Simulation summary

compound  space group  functional  energy above hull [meV/atom]  density [g/cm³]
Ca3NiTiO6  R-3c  r2SCAN+U  68  4.08